Simulation summary

- hexagonal La2O3 (space group P-3m1), Ge on La's site next to Ge on La's site, charge -1, spin 1/2, about C1 symmetry, nucleus: Ge with 3 O at 1.78 to 1.82 Å, part of the defect and with the most spin: DD-PBE0 on HSE06 geometries (remark: this charge is never the stable one; the isotropic part lacks core polarization) isotropic hyperfine coupling A_iso of the ⁷³Ge nucleus -508 MHz, b(⁷³Ge) (hyperfine tensor with A∥ = a + 2b) -19.5 MHz
- zincblende SiGe, nickel at the silicon position (NiSi), an ordered alloy, charge -2, spin 1, about C3v symmetry, nucleus: Ge with 1 Ni at 2.33 Å and 3 Si at 2.37 Å, 2.33 Å from the atom with the most spin: HSE (remark: rough, as it's sensitive to the k-mesh; the isotropic part lacks core polarization) isotropic hyperfine coupling A_iso of the ⁷³Ge nucleus 6.36 MHz, b(⁷³Ge) (hyperfine tensor with A∥ = a + 2b) 0.01 MHz